{"formula": "α-cristobalite SiO2(101) surface with 4.9 NH2/nm²", "case": "band of the N-H stretch of weakly hydrogen-bonded NH2 bonded to Hf and Si (one mode per cell) at the reacting site after the step N-H* + Hf(NEtMe)4 → N-Hf(NEtMe)3* + HNEtMe, 1.6 nm² cell", "xc": "rev-vdW-DF2", "remark": "not checked against measurements; one of several forms of this termination; the product may have lower forms", "per-cell infrared absorption intensity for light polarized normal to the surface [km/mol]": 0.9}
{"formula": "otherwise H-covered Si(001)-2×1", "case": "band of the antisymmetric deformation of SiH3 bonded to Si (2 modes per cell) at the reacting site after the step Si2H6(g) → Si2H5* + H* (at the two atoms of one dimer (bare Si and bare Si)), 2.4 nm² cell", "xc": "GGA-PBEsol", "remark": "not checked against measurements; the product may have lower forms; rough, from few k-points", "infrared intensity per cell, sum of the two in-plane polarizations [km/mol]": 91}